Simulation summary

With r²SCAN, we obtain for vacancy-mediated migration of Ni in Ti (titanium) (P6₃/mmc) (Ti-site substitutional–vacancy pair, vacancy also on the Ti site) a magnetic moment of Ni (in the lowest state) of 0.06 μB, a relaxation volume (in the lowest state) of -14.2 Å³ and a shortest Ni-Ti distance (in the lowest state) of 2.67 Å.